DFT results

RhCu$_5$ (R32, #155); optB88-vdW; near-Fermi-level density of states (DOS, window half-width ≈ 0.2 eV) 0.440 states/eV per atom
hexagonal Mn$_3$Ge (P6$_3$/mmc, #194), under biaxial strain of +2.4% in the (0001) plane; HISS; near-Fermi-level density of states (DOS, window half-width ≈ 0.2 eV) 0.445 states/eV per atom; spin polarisation in the vicinity of the Fermi level -54.52 %; largest on-site spin moment 4.449 μB; strain energy 7.566 meV per atom; mean in-plane stress σ$_∥$ (positive = tensile) 3.000 GPa [experiment: unstrained Mn3Ge (D0_19, P63/mmc): ordered moment 2.4 μB (for Mn, 77 K, composition Mn3.4Ge)]
SrCu$_2$Sn$_2$ (C2/m, #12); rVV10; near-Fermi-level density of states (DOS, window half-width ≈ 0.2 eV) 0.412 states/eV per atom
TiNbCN (P$\bar{3}$m1, #164), cell parameters taken from TiMoCN; revTPSS; near-Fermi-level density of states (DOS, window half-width ≈ 0.2 eV) 0.401 states/eV per atom